Simulation summary

Calculations on AcAl3 (P63/mmc) with r2SCAN yield a mean energy of a set of vacancies of 1.98 eV. With r2SCAN, we obtain for Ti6Pd7Al16 (Fm-3m) a mean energy of a set of vacancies of 1.21 eV. Calculations on Ti3Fe2Si3 (P63/mcm) with r2SCAN yield a mean energy of a set of vacancies of 1.76 eV. Calculations on PuSb3 (C2/m) with r2SCAN yield a mean energy of a set of vacancies of 0.34 eV. With r2SCAN, we obtain for MnRhBe2 (Fm-3m) a mean energy of a set of vacancies of 1.65 eV. With r2SCAN, we obtain for Dy5Tl3 (I4/mcm) a mean energy of a set of vacancies of 1.55 eV. With r2SCAN, we obtain for Ti3FePd12 (P-6m2) a mean energy of a set of vacancies of 1.72 eV. Calculations on FeCo2B (Pnma) with r2SCAN yield a mean energy of a set of vacancies of 1.31 eV.